Compound & Space group & Theory & Result \\
\hline
Mg3Sb & Pm-3m & r²SCAN & crystallographic density Dx 3.60 g/cm3; decomposition energy (negative if stable) 122 meV/atom; D(EF) 0.39 per eV per atom \\
Zr2AsTe2 & R-3m, #166 & vdW-DF-cx & formation energy -1.05 eV per atom \\